[r2SCAN] WAlO4 (C2/m), +2% biaxial strain in the (001) plane, other dimensions held: computed band gap = 1.3 eV
[LDA] AlGaN₂ (P4/nmm), biaxially strained by -0.8% in the (001) plane: strain energy = 1.687 meV per atom, mean biaxial stress (tension positive) = -3.976 GPa
[r2SCAN] BiNbOs (F4̄3m) (remark: doubtful: two programs disagree under PBEsol): computed direct band gap = 1.524 eV
[r2SCAN] PbSSe₃Sn₃ (Amm2): average nearest-neighbor distance around S (CN = 6) = 2.980 Å
[PET-OMAD-S (machine-learned potential)] AuCu₃Nb₄V₂ (Amm2): mean atomic volume = 15 Å³ per atom
[PET-OMAD-S (machine-learned potential)] BN₃Ti₄ (R3̄m): Voigt–Reuss–Hill shear modulus = 138.7 GPa, E_VRH = 348.1 GPa, elastic stiffness constant C11 = 407.1 GPa, elastic stiffness constant C12 = 150.4 GPa, elastic stiffness constant C13 = 162.2 GPa, elastic stiffness constant C33 = 367.0 GPa
[PBEsol] GaN₅Y₄ (Imm2): formation energy per atom = -1.3 eV/atom
[GFN1-xTB (tight binding)] GeSi5N8 (F-43m): computed band gap = 3.7 eV
[LDA] Pb₄S₅Sn (R3̄m): mean atomic volume = 24 Å³ per atom
[LDA] burnt lime (F4̄3m): formation energy per atom = -3.1 eV/atom; vs measured: CaO (Fm-3m): formation enthalpy -152 kcal/mol (heat of oxidation per mole of metal)
[DSH] BrCd₃I₂P (Pm), same cell size and shape as Cd₃PClI₂: computed band gap = 2.9 eV
[r2SCAN] SnGe4 (Imma), +1.2% biaxial strain in the (100) plane: d_max from Sn to its first coordination shell = 2.632 Å, relative change in the (100) interplanar spacing = -0.627 %